First-principles data

tetragonal CaZn₄Si₃ (space group P4/mmm, #123), point defect Va_Si⁰ (8-fold site), supercell of 32 atoms by DFT (LDA) => DOS within ~0.4 eV of E_F 0.228 states/eV per atom
hexagonal Co₂Al₅ (space group P6₃/mmc, #194), point defect Hg_Al (next to 6 Al and 6 Co), 1-in-20 replacement by OFR2 => DOS within ~0.4 eV of E_F 0.351 states/eV per atom
Bi4SO3Te2 (space group C222) by DFT-r2SCAN => DOS within ~0.4 eV of E_F 0.101 states/eV per atom
tetragonal Ru₂Co₂PtAl₅ (space group P4mm, #99), point defect Va_Co⁰ (14-fold site), supercell of 40 atoms by r²SCAN+rVV10 => DOS within ~0.4 eV of E_F 0.421 states/eV per atom, degree of spin polarisation around E_F 0.77 %
triclinic Ca₂Au₈Sn (space group P1̄, #2), point defect Caᵢ⁰, supercell of 33 atoms by DFT-r2SCAN (remark: doubtful: the cell, or its vacuum, may be too small for this result) => DOS within ~0.4 eV of E_F 0.287 states/eV per atom
tetragonal Ti₂Pt₉In (space group P4/mmm, #123), point defect Va_Pt⁰ (site 4 of 4), supercell of 24 atoms by DFT-PBEsol => DOS within ~0.4 eV of E_F 0.422 states/eV per atom
Ca5Pd2 (space group P-1), Ta substituting for Ca (4-fold site), 1 in 20 by DFT-PBEsol => DOS within ~0.4 eV of E_F 0.731 states/eV per atom
cubic Fe₁₅Ni (space group Pm3̄m, #221), point defect Co_Fe (site 4 of 4), 1-in-30 replacement by DFT-r2SCAN => DOS within ~0.4 eV of E_F 0.610 states/eV per atom, degree of spin polarisation around E_F -53.86 %, total magnetic moment per cell 80.61 Bohr magnetons, maximum atom-resolved spin moment 2.847 Bohr magnetons
tetragonal Ta₂WMo₃N₄ (space group P4mm, #99) by DFT-r2SCAN => DOS within ~0.4 eV of E_F 0.290 states/eV per atom
orthorhombic Ir₈Mg₅CdSi₂ (space group Amm2, #38) by r²SCAN+SOC => DOS within ~0.4 eV of E_F 0.399 states/eV per atom
monoclinic Mg₃Ni₄P₄ (space group C2/m, #12), point defect Bᵢ⁰, supercell of 33 atoms by DFT (LDA) => DOS within ~0.4 eV of E_F 0.405 states/eV per atom
Ti2Sn (space group P63/mmc) by WC+SOC (remark: doubtful: the average over energy may be far from the value at the Fermi level itself, and can even change the other way) => DOS within ~0.4 eV of E_F 0.959 states/eV per atom
monoclinic Hf₂Ti₂P₅ (space group C2/m, #12) by DFT-HSE06 => DOS within ~0.4 eV of E_F 0.249 states/eV per atom
orthorhombic ordered In₁.₅Ga₁.₅S₄ (space group Imm2, #44), point defect Va_In⁰ (4-fold site), supercell of 28 atoms by MGGAC => DOS within ~0.4 eV of E_F 0.105 states/eV per atom
beta-MnO2 (space group P42/mnm), Fe substituting for Mn, 1 in 8 by r²SCAN+rVV10 => DOS within ~0.4 eV of E_F 0.090 states/eV per atom, degree of spin polarisation around E_F 36.84 %, total magnetic moment per cell 0.994 Bohr magnetons, maximum atom-resolved spin moment 2.737 Bohr magnetons
trigonal NbMo₃Se₄Te₄ (space group P3m1, #156), point defect Fe_Mo (next to 6 Te), doped with 8.33% iron by optPBE-vdW => DOS within ~0.4 eV of E_F 0.352 states/eV per atom, degree of spin polarisation around E_F 15.00 %, maximum atom-resolved spin moment 1.784 Bohr magnetons
hexagonal Ag₁₂Al₅Ga (space group P6̄2m, #189) by r²SCAN+rVV10 => DOS within ~0.4 eV of E_F 0.257 states/eV per atom, ΔE_mix vs. P6̄2m Ag₂Al and P6̄2m Ag₂Ga 1.073 meV/atom
orthorhombic Ti₂W₅ (space group Fmmm, #69), point defect Zr_Ti, doped with 25% zirconium by DFT-PBEsol => DOS within ~0.4 eV of E_F 0.798 states/eV per atom
C15 PuIr₂, point defect Y_Pu, 1-in-8 replacement by DFT-PBEsol => DOS within ~0.4 eV of E_F 1.981 states/eV per atom, degree of spin polarisation around E_F 69.51 %, total magnetic moment per cell 33.47 Bohr magnetons, maximum atom-resolved spin moment 4.749 Bohr magnetons
delta-Pd₂Al₃ by DFT-HSE06 => DOS within ~0.4 eV of E_F 0.197 states/eV per atom
cubic RuCoAl (space group F4̄3m, #216), point defect Al_Ru⁰, supercell of 24 atoms by rMS-RPBEl => DOS within ~0.4 eV of E_F 0.733 states/eV per atom, degree of spin polarisation around E_F -23.82 %, total magnetic moment per cell 17.33 Bohr magnetons, maximum atom-resolved spin moment 1.827 Bohr magnetons
L12 Pt3Ag (space group Pm-3m), Ir substituting for Ag, 1 in 8 by rev-vdW-DF2 => DOS within ~0.4 eV of E_F 0.988 states/eV per atom
rhombohedral ordered Hf₀.₅Ti₀.₅N (space group R3̄m, #166), point defect Va_Hf⁰, supercell of 28 atoms by MGGAC => DOS within ~0.4 eV of E_F 0.281 states/eV per atom
orthorhombic Pd₆AgAl₂ (space group Fmmm, #69) by vdW-DF-cx => DOS within ~0.4 eV of E_F 0.356 states/eV per atom
tetragonal Zr₂Fe₂In (space group P4/mbm, #127), point defect Ta_Zr, 1-in-12 replacement by MS-PBEl => DOS within ~0.4 eV of E_F 0.727 states/eV per atom, degree of spin polarisation around E_F -5.14 %, total magnetic moment per cell 19.31 Bohr magnetons, maximum atom-resolved spin moment 2.108 Bohr magnetons
tetragonal CeAu₄Zn₂ (space group I4/mmm, #139), point defect Ni_Au, 1-in-16 replacement by DFT (LDA) => DOS within ~0.4 eV of E_F 1.504 states/eV per atom, degree of spin polarisation around E_F 2.35 %, total magnetic moment per cell 0.153 Bohr magnetons, maximum atom-resolved spin moment 0.477 Bohr magnetons
tetragonal Y₂Ir₃PtSi₄ (space group P4̄m2, #115) by v2-sregTM => DOS within ~0.4 eV of E_F 0.455 states/eV per atom
orthorhombic Nb₁₂Al₃Sn (space group Pmmm, #47), point defect Va_Nb⁰ (site 2 of 5), supercell of 32 atoms by DFT-HSE06 => DOS within ~0.4 eV of E_F 0.851 states/eV per atom
Ir2Cu3Al3 (space group P3m1) by DFT (LDA) => DOS within ~0.4 eV of E_F 0.369 states/eV per atom
SrRhZnIn (space group R3m), Pt substituting for Rh, 1 in 8 by DFT-r2SCAN => DOS within ~0.4 eV of E_F 0.515 states/eV per atom
V3W5 (space group Im-3m), Hf substituting for V, 1 in 12 by BEEF-vdW => DOS within ~0.4 eV of E_F 0.699 states/eV per atom
hexagonal BaMg₆Zn₄ (space group P6̄m2, #187) by MS0 => DOS within ~0.4 eV of E_F 0.399 states/eV per atom